Calculated properties

Task: estimate the WC result for Pt3Sc2Mg2 [R-3m, no. 166].
Answer: density of states within about 0.2 eV of the Fermi level 0.543 states/eV per atom

Task: estimate the rev-vdW-DF2 result for Ta3P4 [Immm].
Answer: density of states within about 0.2 eV of the Fermi level 0.429 states/eV per atom

Task: estimate the r2SCAN meta-GGA result for Cs3O4F [I4/mmm, no. 139] (external pressure of 2 GPa).
Answer: density of states within about 0.2 eV of the Fermi level 1.376 states/eV per atom

Q: What does r2SCAN+rVV10 give for B2 GaCo [Pm-3m, no. 221] (+0.75% (111) biaxial strain)?
A: The density of states within about 0.2 eV of the Fermi level is 0.622 states/eV per atom, the mean Fermi velocity is 2.626 10⁵ m/s, the energy relative to the unstrained cell is 1.665 meV/atom and the mean in-plane stress, positive in tension is 3.045 GPa.

Task: estimate the HSE06 hybrid DFT result for Pt2TiSi6 [P-3m1, no. 164].
Answer: density of states within about 0.2 eV of the Fermi level 0.300 states/eV per atom

Q: What does DFT (PBEsol) give for NiPtCuAl3 [Pmm2] (at 2.5 GPa)?
A: The density of states within about 0.2 eV of the Fermi level is 0.425 states/eV per atom.

Task: estimate the AM05 result for Al4NP2Sb [P3m1] (on the lattice of Ga4NP2Sb).
Answer: density of states within about 0.2 eV of the Fermi level 0.108 states/eV per atom

Task: estimate the HSEsol+SOC result for Zn4Zr3Si2 [P-62m, no. 189].
Answer: density of states within about 0.2 eV of the Fermi level 0.507 states/eV per atom

Q: What does vdW-DF-cx give for Ba3SiAlSn2 [Imm2, no. 44]?
A: The density of states within about 0.2 eV of the Fermi level is 0.540 states/eV per atom.

Task: estimate the r2SCAN meta-GGA result for MnCuIn2S4 [Amm2, no. 38].
Answer: density of states within about 0.2 eV of the Fermi level 0.380 states/eV per atom, spin polarisation near the Fermi level -53.64 % and largest spin moment on one atom 4.100 μB

Q: What does DFT (PBEsol) give for S [Pm-3m, no. 221] (external pressure of 1.5 GPa)?
A: The density of states within about 0.2 eV of the Fermi level is 0.440 states/eV per atom, the shear modulus (Hill average) is 18.74 GPa, the Young's modulus (Hill average) is 53.04 GPa, the elastic constant C11 is 159.0 GPa, the elastic constant C12 is 76.34 GPa and the elastic constant C44 is 10.33 GPa.
In experiments on S (Fddd) at ambient pressure, the Young's modulus is 19.5 GPa. In experiments on S (orthorhombic, Fddd) at ambient pressure, the shear modulus is 5.3 GPa (single crystal, 298 K, isotropic average).

Q: What does MGGAC give for InNi4Gd [F-43m, no. 216] (constrained to the UNi4In lattice)?
A: The density of states within about 0.2 eV of the Fermi level is 0.630 states/eV per atom, the spin polarisation near the Fermi level is 21.81 % and the largest spin moment on one atom is 6.898 μB.